Calculated properties

ordered Hf<sub>0.5</sub>Zr<sub>0.5</sub>Se<sub>1.5</sub>Te<sub>0.5</sub> (space group Pm, No. 6), two-dimensional (2D) nanosheet, 3 layers by PBE+D3(BJ) (remark: doubtful) → mean density of states in a window of roughly ±0.2 eV centred on E<sub>F</sub> 0.129 states/eV per atom
ordered PbS<sub>0.5</sub>Se<sub>0.5</sub> (space group R-3m, No. 166), (11-20) facet, 4.2 Å film by HSE06 → VBM depth below vacuum 5.2 eV
HfTa<sub>2</sub>C<sub>3</sub> (space group Immm, No. 71), neutral vacant C site (VC) (site 1 of 2), 30-atom cell, from the pure elements by r2SCAN → formation enthalpy 1.2 eV
Bi<sub>2</sub>InSbTe<sub>6</sub>, substitutional Ti on the Bi site (TiBi) (site 2 of 2) in a sheet, 1 in 4 by MACE-MPA-0 (machine-learned potential) → substitution energy -0.8 eV
ordered W<sub>0.5</sub>Mo<sub>0.5</sub>S<sub>1.5</sub>Te<sub>0.5</sub> (space group P-6m2, No. 187), substitutional Br on the S site (BrS) (site 1 of 3), 1 in 18 by PBE+D3(BJ) → substitution energy 1.9 eV
ordered Na<sub>0.5</sub>Li<sub>0.5</sub>Ta<sub>0.5</sub>Nb<sub>0.5</sub>O<sub>3</sub> (space group R3, No. 146) by PBEsol → incompressibility 117 GPa
cuprite-type Ag<sub>2</sub>O, (111) facet, 10.7 Å film by r2SCAN → theoretical minimum vertical band gap 0.582 eV [expt.: bulk Ag2O (Pn-3m): band gap 1.2 eV (approximate value)]
B<sub>4</sub>P<sub>2</sub>AsSb (space group Pmm2, No. 25) by PBEsol → volume per atom 13 Å3/atom